DD-PBE0 on HSE06 geometries gives In on Hf's site next to Nb on Hf's site in monoclinic HfO2 [P21/c] (charge -1, spin 1/2, about C1 symmetry, nucleus: Hf with 7 O at 2.04 to 2.24 Å, 4.05 Å from the atom with the most spin) (remark: hardly checked against measurements for such a metal; the isotropic part lacks core polarization) a ¹⁷⁷Hf Fermi contact hyperfine interaction of 4.92 MHz and a ¹⁷⁷Hf dipolar HFC A_dip (A∥ = A_iso + 2A_dip) of 0.51 MHz.